## hcp La, +1.6% biaxial strain in the (0001) plane, other dimensions held
DFT-r2SCAN results
average DOS within approximately ±0.2 eV of the Fermi level: 1.977 states/eV per atom
strain energy: 3.635 meV atom⁻¹
mean in-plane normal stress in the tension-positive convention: 0.909 GPa

## LaMnAg2 (P4/mmm, #123)
LDA (VWN) results
average DOS within approximately ±0.2 eV of the Fermi level: 0.766 states/eV per atom
⟨v_F⟩: 3.940 10⁵ m/s
DOS spin polarization near E_F: -21.60 %
maximum local spin moment: 3.784 μB

## RuPdGe2 (P21)
DFT (LDA) results
remark: doubtful
average DOS within approximately ±0.2 eV of the Fermi level: 0.178 states/eV per atom

## VSnSe3S, two-dimensional structure
RPBE results
average DOS within approximately ±0.2 eV of the Fermi level: 0.438 states/eV per atom
DOS spin polarization near E_F: 57.92 %
maximum local spin moment: 0.984 μB

## AgCuCd (Imma, #74), +1.5% uniaxial strain along [001]
DFT (LDA) results
average DOS within approximately ±0.2 eV of the Fermi level: 0.346 states/eV per atom

## PdAuSn8 (C222), -1.6% uniaxial strain along [010]
DFT-PBE results
average DOS within approximately ±0.2 eV of the Fermi level: 0.361 states/eV per atom

## Pd5PbGa (R3m, #160)
DFT-PBEsol results
average DOS within approximately ±0.2 eV of the Fermi level: 0.514 states/eV per atom

## W3Ta2 (Fmmm, #69)
DFT-PBE results
average DOS within approximately ±0.2 eV of the Fermi level: 0.593 states/eV per atom

## VNbCN (P4/mmm, #123)
RPBE results
average DOS within approximately ±0.2 eV of the Fermi level: 0.555 states/eV per atom
⟨v_F⟩: 5.266 10⁵ m/s

## RuCo (Pm)
RPBE results
average DOS within approximately ±0.2 eV of the Fermi level: 1.338 states/eV per atom
DOS spin polarization near E_F: -11.90 %
maximum local spin moment: 1.483 μB

## Ru2CoNiPt4 (R-3m, #166)
DFT-PBE results
average DOS within approximately ±0.2 eV of the Fermi level: 1.416 states/eV per atom
DOS spin polarization near E_F: -21.35 %
maximum local spin moment: 1.781 μB

## CaZn2Sb2 (P-3m1), at 2 GPa
DFT-PBEsol results
average DOS within approximately ±0.2 eV of the Fermi level: 0.050 states/eV per atom